La substituting for Hf at the (100) twin boundary in monoclinic HfO2, charge -1, one solute atom per 1.10 nm²
functional: r²SCAN
remark: not checked against measurements; no finite-size charge correction
solute segregation energy to the energetically preferred site from a substitutional site in bulk HfO2 (negative if bound): -0.13 eV